LiCu2Se2 (lithium copper selenide) (P-3m1) by r2SCAN meta-GGA -> interband contribution to ε2 at 0.5 eV 30, interband contribution to ε2 at 0.75 eV 15, interband contribution to ε2 at 1 eV 9.0, interband contribution to ε2 at 1.25 eV 4.2, interband contribution to ε2 at 1.5 eV 2.2, interband contribution to ε2 at 2 eV 1.2
Ni4GeP (Pnma) by r2SCAN meta-GGA -> interband contribution to ε2 at 0.5 eV 31, interband contribution to ε2 at 0.75 eV 21, interband contribution to ε2 at 1 eV 26, interband contribution to ε2 at 1.25 eV 36, interband contribution to ε2 at 1.5 eV 35, interband contribution to ε2 at 2 eV 21
SrAuGa intermetallic (P-6m2) by r2SCAN meta-GGA -> interband contribution to ε2 at 0.5 eV 42, interband contribution to ε2 at 0.75 eV 18, interband contribution to ε2 at 1 eV 20, interband contribution to ε2 at 1.25 eV 15, interband contribution to ε2 at 1.5 eV 16, interband contribution to ε2 at 2 eV 13
PdNb8Si2Sb4 (I-42m) by r2SCAN meta-GGA -> interband contribution to ε2 at 0.5 eV 45, interband contribution to ε2 at 0.75 eV 27, interband contribution to ε2 at 1 eV 29, interband contribution to ε2 at 1.25 eV 29, interband contribution to ε2 at 1.5 eV 28, interband contribution to ε2 at 2 eV 23
AgAuZnGa intermetallic (F-43m) by r2SCAN meta-GGA -> interband contribution to ε2 at 3 eV 12, interband contribution to ε2 at 5 eV 2.9
CaMgZn intermetallic (Pnma) by r2SCAN meta-GGA -> interband contribution to ε2 at 3 eV 4.6, interband contribution to ε2 at 5 eV 3.5
Ni12Pt2Si7 (P-6) by r2SCAN meta-GGA -> interband contribution to ε2 at 0.5 eV 35, interband contribution to ε2 at 0.75 eV 24, interband contribution to ε2 at 1 eV 28, interband contribution to ε2 at 1.25 eV 24, interband contribution to ε2 at 1.5 eV 21, interband contribution to ε2 at 2 eV 19
Sc2NiRu5B2 (scandium nickel ruthenium boride) (P4/mbm) by r2SCAN meta-GGA -> interband contribution to ε2 at 3 eV 17, interband contribution to ε2 at 5 eV 10
Ti3ZnGa2 intermetallic (P4/mmm) by r2SCAN meta-GGA -> interband contribution to ε2 at 0.5 eV 49, interband contribution to ε2 at 0.75 eV 43, interband contribution to ε2 at 1 eV 31, interband contribution to ε2 at 1.25 eV 23, interband contribution to ε2 at 1.5 eV 23, interband contribution to ε2 at 2 eV 17
Y2MgRu2 (P4/mbm) by r2SCAN meta-GGA -> interband contribution to ε2 at 3 eV 16, interband contribution to ε2 at 5 eV 5.6
Cu3Au intermetallic (Pmmn) by r2SCAN meta-GGA -> interband contribution to ε2 at 0.5 eV 82, interband contribution to ε2 at 0.75 eV 17, interband contribution to ε2 at 1 eV 6.7, interband contribution to ε2 at 1.25 eV 4.2, interband contribution to ε2 at 1.5 eV 4.6, interband contribution to ε2 at 2 eV 12
CrNi6Zn intermetallic (P4/mmm) by r2SCAN meta-GGA -> interband contribution to ε2 at 0.5 eV 60, interband contribution to ε2 at 0.75 eV 69, interband contribution to ε2 at 1 eV 73, interband contribution to ε2 at 1.25 eV 54, interband contribution to ε2 at 1.5 eV 51, interband contribution to ε2 at 2 eV 32
Sr2AuGa intermetallic (P21/m) by r2SCAN meta-GGA -> interband contribution to ε2 at 3 eV 5.6, interband contribution to ε2 at 5 eV 5.0
La2NiGaSi2 (Imm2) by r2SCAN meta-GGA -> interband contribution to ε2 at 3 eV 12, interband contribution to ε2 at 5 eV 9.5
La6Ge3N2 (I4/mmm) by r2SCAN meta-GGA -> interband contribution to ε2 at 0.5 eV 23, interband contribution to ε2 at 0.75 eV 14, interband contribution to ε2 at 1 eV 14, interband contribution to ε2 at 1.25 eV 15, interband contribution to ε2 at 1.5 eV 12, interband contribution to ε2 at 2 eV 13
SrMg3In9 intermetallic (C2/m) by r2SCAN meta-GGA -> interband contribution to ε2 at 0.5 eV 164, interband contribution to ε2 at 0.75 eV 99, interband contribution to ε2 at 1 eV 59, interband contribution to ε2 at 1.25 eV 43, interband contribution to ε2 at 1.5 eV 34, interband contribution to ε2 at 2 eV 25
Pt6Sr2GeP (Pmmn) by r2SCAN meta-GGA -> interband contribution to ε2 at 3 eV 9.8, interband contribution to ε2 at 5 eV 5.7
Zr2Ni2Si3 (zirconium nickel silicide) (Cmcm) by r2SCAN meta-GGA -> interband contribution to ε2 at 3 eV 14, interband contribution to ε2 at 5 eV 12
Nb2WSe6 (niobium tungsten selenide) (C2/m) by r2SCAN+rVV10 -> interband contribution to ε2 at 0.5 eV 29, interband contribution to ε2 at 0.75 eV 14, interband contribution to ε2 at 1 eV 8.3, interband contribution to ε2 at 1.25 eV 6.5, interband contribution to ε2 at 1.5 eV 7.0, interband contribution to ε2 at 2 eV 13
SrPd2AsP (I4mm) by r2SCAN meta-GGA -> interband contribution to ε2 at 3 eV 8.8, interband contribution to ε2 at 5 eV 6.1
Ca2Rh4PdAs3 (calcium rhodium palladium arsenide) (P-4m2) by r2SCAN meta-GGA -> interband contribution to ε2 at 3 eV 11, interband contribution to ε2 at 5 eV 5.9
Sc4Ni2IrCu intermetallic (R-3m) by r2SCAN meta-GGA -> interband contribution to ε2 at 0.5 eV 88, interband contribution to ε2 at 0.75 eV 43, interband contribution to ε2 at 1 eV 27, interband contribution to ε2 at 1.25 eV 14, interband contribution to ε2 at 1.5 eV 10, interband contribution to ε2 at 2 eV 8.4
LaV2Ge2 (lanthanum vanadium germanide) (I4/mmm) by r2SCAN meta-GGA -> interband contribution to ε2 at 0.5 eV 23, interband contribution to ε2 at 0.75 eV 28, interband contribution to ε2 at 1 eV 30, interband contribution to ε2 at 1.25 eV 21, interband contribution to ε2 at 1.5 eV 20, interband contribution to ε2 at 2 eV 19
TaNb14Au intermetallic (P4/mmm) by r2SCAN meta-GGA -> interband contribution to ε2 at 0.5 eV 76, interband contribution to ε2 at 0.75 eV 53, interband contribution to ε2 at 1 eV 45, interband contribution to ε2 at 1.25 eV 43, interband contribution to ε2 at 1.5 eV 35, interband contribution to ε2 at 2 eV 26
ordered YCuGe0.5Si0.5 (P-6m2) by r2SCAN meta-GGA -> interband contribution to ε2 at 3 eV 8.0, interband contribution to ε2 at 5 eV 9.6
Pd2Au2In3 intermetallic (Cmmm) by r2SCAN meta-GGA -> interband contribution to ε2 at 0.5 eV 89, interband contribution to ε2 at 0.75 eV 49, interband contribution to ε2 at 1 eV 31, interband contribution to ε2 at 1.25 eV 17, interband contribution to ε2 at 1.5 eV 14, interband contribution to ε2 at 2 eV 11
skutterudite Os4SrSb12 by r2SCAN meta-GGA -> interband contribution to ε2 at 0.5 eV 21, interband contribution to ε2 at 0.75 eV 6.2, interband contribution to ε2 at 1 eV 7.0, interband contribution to ε2 at 1.25 eV 6.3, interband contribution to ε2 at 1.5 eV 4.4, interband contribution to ε2 at 2 eV 11
ScNiZn4 intermetallic (Pmma) by r2SCAN meta-GGA -> interband contribution to ε2 at 0.5 eV 103, interband contribution to ε2 at 0.75 eV 57, interband contribution to ε2 at 1 eV 39, interband contribution to ε2 at 1.25 eV 26, interband contribution to ε2 at 1.5 eV 18, interband contribution to ε2 at 2 eV 17
Nb2PdGa intermetallic (P4/mmm) by r2SCAN meta-GGA -> interband contribution to ε2 at 0.5 eV 93, interband contribution to ε2 at 0.75 eV 59, interband contribution to ε2 at 1 eV 42, interband contribution to ε2 at 1.25 eV 33, interband contribution to ε2 at 1.5 eV 26, interband contribution to ε2 at 2 eV 18
Ti2Pt2Zn intermetallic (P4/mbm) by r2SCAN meta-GGA -> interband contribution to ε2 at 0.5 eV 77, interband contribution to ε2 at 0.75 eV 59, interband contribution to ε2 at 1 eV 40, interband contribution to ε2 at 1.25 eV 27, interband contribution to ε2 at 1.5 eV 29, interband contribution to ε2 at 2 eV 24
Ti10PdSb5 (I422) by r2SCAN meta-GGA -> interband contribution to ε2 at 3 eV 14, interband contribution to ε2 at 5 eV 9.9
Cu4Al (P21/m) by r2SCAN meta-GGA -> interband contribution to ε2 at 0.5 eV 58, interband contribution to ε2 at 0.75 eV 31, interband contribution to ε2 at 1 eV 23, interband contribution to ε2 at 1.25 eV 24, interband contribution to ε2 at 1.5 eV 20, interband contribution to ε2 at 2 eV 5.8